{"formula": "TaVN2", "sg": "P31m", "case": "on the lattice of TaNbN2", "xc": "PBEsol+DMFT", "maximum PM-phase persistent d-shell moment [Bohr magnetons]": 0.120, "highest instantaneous on-site magnetic moment of the d electrons [Bohr magnetons]": 1.733}
{"formula": "SrAg2Se2", "sg": "P-3m1", "xc": "r²SCAN", "CBM effective mass [m_0]": 0.14}
{"formula": "Sn3GeO8", "sg": "P-4m2", "case": "(110) biaxial strain, ε = +1%", "xc": "r2SCAN+D3(BJ)-ATM", "energy difference ΔE with respect to the unstrained lattice [meV atom⁻¹]": 1.652, "direction-averaged in-plane stress σip (positive for tension) [GPa]": 2.069}
{"formula": "Mg2CdZnO4", "sg": "R-3m", "case": "at 10 GPa", "xc": "GGA-PBEsol", "V/N [A^3/atom]": 10}
{"formula": "Ca4MgTe5", "sg": "Immm", "xc": "mBJ", "calculated bandgap energy [eV]": 2.2}
{"formula": "TaPdGe2", "sg": "P4/nmm", "xc": "HSE", "wavenumber of the lowest-lying optical phonon at the Brillouin zone centre (negative if imaginary) [cm-1]": 81.87}
{"formula": "AlS (aluminum monosulfide)", "sg": "P63/mmc", "case": "pressurized to 3 GPa", "xc": "r2SCAN+D3(BJ)", "V/N [A^3/atom]": 20}
{"formula": "YK2BiSeS3", "sg": "Pm", "xc": "r²SCAN", "CBM effective mass [m_0]": 0.42}
{"formula": "BaNiO3", "sg": "P63mc", "case": "-1% biaxial strain in the (0001) plane", "xc": "HSE", "calculated bandgap energy [eV]": 3.1}
{"formula": "Ga5As3Sb2", "sg": "R3m", "xc": "rev-vdW-DF2", "remark": "doubtful: it includes the strain energy of another functional's geometry", "E_f [eV per atom]": -0.2}
{"formula": "SrGaTaSe5", "sg": "C2/c", "xc": "r2SCAN+D3(BJ)", "V/N [A^3/atom]": 26}
{"formula": "Mn2B2Si", "sg": "Cmmm", "xc": "HSE", "wavenumber of the lowest-lying optical phonon at the Brillouin zone centre (negative if imaginary) [cm-1]": 158.6}
{"formula": "W4Al3", "sg": "I4/mmm", "xc": "MS0", "density of states N(E) averaged over approximately EF ± 0.2 eV [states/eV per atom]": 0.499}
{"formula": "SrLaNO", "sg": "R3m", "xc": "SCAN+rVV10", "remark": "doubtful", "harmonic mean of the directional hole effective masses [m_0]": 1.712}
{"formula": "Mo2TeSe3", "sg": "C2/m", "xc": "MACE-MPA-0+D3(BJ) (machine-learned potential)", "G_Hill [GPa]": 29.56, "Hill-averaged Young's modulus [GPa]": 75.10, "ω_max(Γ) of the simulation cell [cm-1]": 320.8, "ν (Hill average)": 0.271}
{"formula": "Ta2Mn3Si", "sg": "R-3m", "xc": "GGA-PBEsol", "magnetic moment per atom [μB/atom]": 0.5}
{"formula": "AgBF4", "sg": "Cmcm", "case": "on the lattice of NaBF4", "xc": "HSE", "calculated direct gap Eg,dir [eV]": 5.420}
{"formula": "TiTaNbIr", "sg": "F-43m", "case": "(001) biaxial strain, ε = -1%", "xc": "HSE", "V/N [A^3/atom]": 16}
{"formula": "β-Sn", "sg": "I41/amd", "case": "-3.6% uniaxial strain along [100]", "xc": "GGA-PBEsol", "intrinsic resistivity at 300 K [μΩ cm]": 10, "expt.": "unstrained Sn (body-centred tetragonal, I41/amd): resistivity 11.5 μΩ cm (298 K)"}
{"formula": "NbAu", "sg": "P4/nmm", "xc": "HSE", "calculated bandgap energy [eV]": 0.0}
{"formula": "MnAlSn", "sg": "I4mm", "xc": "BEEF-vdW", "V/N [A^3/atom]": 16}
{"formula": "Ca2ZnSnN", "sg": "P4/mmm", "xc": "MACE-MPA-0 (machine-learned potential)", "B0 [GPa]": 60}
{"formula": "LaPd2Ga", "sg": "R-3m", "xc": "r²SCAN", "wavenumber of the lowest-lying optical phonon at the Brillouin zone centre (negative if imaginary) [cm-1]": 83.87}
{"formula": "Sn6SiO8", "sg": "F-43m", "xc": "r2SCAN+rVV10", "E_f [eV per atom]": -1.7}